First-principles data

formula	symmetry	system	functional	remark	result
anticotunnite Li2O	-	+2.4% biaxial strain in the (001) plane, other dimensions held	r2SCAN+D3(BJ)-ATM	-	E_strain 5.634 meV atom⁻¹; average in-plane normal stress (+ tensile, − compressive) 4.809 GPa
Pb6SSe5	C2/m, No. 12	+0.5% biaxial strain in the (100) plane	DFT-PBEsol	-	E_strain 0.322 meV atom⁻¹; average in-plane normal stress (+ tensile, − compressive) 0.368 GPa
Ti6O	P-31m, No. 162	+1% biaxial strain in the (11-20) plane	SevenNet-l3i5 (machine-learned potential)	-	E_strain 1.812 meV atom⁻¹; average in-plane normal stress (+ tensile, − compressive) 1.868 GPa
CuFr5O2Te	P4/mmm, No. 123	-2% biaxial strain in the (110) plane	DFT-r2SCAN	-	E_strain 3.215 meV atom⁻¹; average in-plane normal stress (+ tensile, − compressive) -0.670 GPa
Cu2GaBTe4	I-4	-1% uniaxial strain along [100]	rev-vdW-DF2	-	E_strain 0.371 meV atom⁻¹; σ_uniaxial (tensile > 0) -0.484 GPa
CdMg2Se2Te	Cmc2_1, No. 36	-2% uniaxial strain along [100]	DFT-PBEsol	-	E_strain 1.450 meV atom⁻¹; σ_uniaxial (tensile > 0) -0.811 GPa
ZnMg3O4	P4/mmm, No. 123	-4.5% uniaxial strain along [100], other dimensions held	DFT (LDA)	-	E_strain 23.11 meV atom⁻¹; σ_uniaxial (tensile > 0) -18.38 GPa
TlYSSe	P-6m2, No. 187	-2.4% uniaxial strain along [0001]	WC	-	E_strain 3.295 meV atom⁻¹; σ_uniaxial (tensile > 0) -1.621 GPa
InTe	R-3m, No. 166	-2.4% biaxial strain in the (0001) plane, other dimensions held	r2SCAN+D3(BJ)	-	E_strain 9.970 meV atom⁻¹; average in-plane normal stress (+ tensile, − compressive) -1.917 GPa
HgCu2SiS4	Pc, No. 7	+1.5% shear strain between [001] and [010]	CHGNet 0.3.0 (machine-learned potential)	-	E_strain 0.129 meV atom⁻¹; shear component of the stress tensor 0.120 GPa
SnSi5	I-4m2, No. 119	+3% uniaxial strain along [001], other dimensions held	DFT-PBEsol	-	E_strain 7.997 meV atom⁻¹; σ_uniaxial (tensile > 0) 3.911 GPa
Pt4Cu	I4/m, No. 87	-1.6% biaxial strain in the (001) plane	PET-MAD-S 1.6 (machine-learned potential)	-	E_strain 5.389 meV atom⁻¹; average in-plane normal stress (+ tensile, − compressive) -3.997 GPa
ZnGaInO4	R3m, No. 160	-2% biaxial strain in the (11-20) plane	DFT-r2SCAN	-	E_strain 7.464 meV atom⁻¹; average in-plane normal stress (+ tensile, − compressive) -4.913 GPa
Ag4KCsRb2S4	C2/m, No. 12	-1% biaxial strain in the (100) plane	CHGNet 0.3.0 (machine-learned potential)	-	E_strain 1.142 meV atom⁻¹; average in-plane normal stress (+ tensile, − compressive) -0.606 GPa
Cu2O	Pn-3m, No. 224	+2% biaxial strain in the (110) plane	PBEsol+U	-	E_strain 1.088 meV atom⁻¹; average in-plane normal stress (+ tensile, − compressive) 0.751 GPa
Al5C3N	P63mc	+3% biaxial strain in the (10-10) plane	DFT-PBEsol	-	E_strain 21.89 meV atom⁻¹; average in-plane normal stress (+ tensile, − compressive) 9.885 GPa
PdNa2H6	Fm-3m, No. 225	+3% uniaxial strain along [001]	MS0	-	E_strain 1.137 meV atom⁻¹; σ_uniaxial (tensile > 0) 1.182 GPa
SrCu2O2	I41/amd	+2% uniaxial strain along [001], other dimensions held	rigid-ion Morse (force field)	doubtful: it relaxed to a cell whose proportions differ from the given one's by over 8%	E_strain 3.118 meV atom⁻¹; σ_uniaxial (tensile > 0) 3.477 GPa
SnSi4Ge2C	Cm	-1.5% biaxial strain in the (001) plane	PET-OMat-S (machine-learned potential)	-	E_strain 4.213 meV atom⁻¹; average in-plane normal stress (+ tensile, − compressive) -2.331 GPa
GaIn4P5	I-4, No. 82	-4.5% uniaxial strain along [100], other dimensions held	MACE-MPA-0 (machine-learned potential)	-	E_strain 18.18 meV atom⁻¹; σ_uniaxial (tensile > 0) -5.236 GPa
MgGeP2	P-4m2	-0.5% uniaxial strain along [100]	DFT-r2SCAN	-	E_strain 0.223 meV atom⁻¹; σ_uniaxial (tensile > 0) -0.589 GPa
CdAg2GeTe2Se2	C2, No. 5	+0.75% biaxial strain in the (100) plane	DFT-PBEsol	-	E_strain 0.398 meV atom⁻¹; average in-plane normal stress (+ tensile, − compressive) 0.298 GPa
Hg4SiGe3Te4	P3m1	-2.25% biaxial strain in the (0001) plane	r2SCAN+SOC	doubtful	E_strain 2.809 meV atom⁻¹
KGdTe2	R-3m	+1.6% uniaxial strain along [0001]	PET-OMat-S (machine-learned potential)	-	E_strain 0.855 meV atom⁻¹; σ_uniaxial (tensile > 0) 0.457 GPa
CuAl2-type In2Ag	-	-1% biaxial strain in the (001) plane	DFT-r2SCAN	doubtful: the k-mesh, or the interpolation on it, may be too coarse	E_strain 1.518 meV atom⁻¹
Ge4Sn2S4TeSe	Cm, No. 8	-1% biaxial strain in the (001) plane	DFT-PBEsol	-	E_strain 1.560 meV atom⁻¹; average in-plane normal stress (+ tensile, − compressive) -1.150 GPa
InTlThF6	P-6, No. 174	+1.5% biaxial strain in the (0001) plane	PET-OMat-S (machine-learned potential)	-	E_strain 2.044 meV atom⁻¹; average in-plane normal stress (+ tensile, − compressive) 1.185 GPa
ThLi2K2O4	C2/m, No. 12	-0.75% biaxial strain in the (001) plane	DFT-r2SCAN	-	E_strain 0.511 meV atom⁻¹; average in-plane normal stress (+ tensile, − compressive) -0.678 GPa
2H-WSe2	-	+3.6% shear strain between [11-20] and [0001]	r2SCAN+D3(BJ)	-	E_strain 1.392 meV atom⁻¹; shear component of the stress tensor 0.577 GPa
CSi3	P-6m2	+2.25% biaxial strain in the (0001) plane	MEAM (force field)	-	E_strain 19.71 meV atom⁻¹; average in-plane normal stress (+ tensile, − compressive) 8.911 GPa
Zn2CdMg2S5	I-4m2, No. 119	+3% biaxial strain in the (001) plane, other dimensions held	DFT (LDA)	-	E_strain 16.63 meV atom⁻¹; average in-plane normal stress (+ tensile, − compressive) 3.920 GPa
Mo	Im-3m, No. 229	-0.8% biaxial strain in the (111) plane	EAM (force field)	-	E_strain 2.710 meV atom⁻¹; average in-plane normal stress (+ tensile, − compressive) -3.483 GPa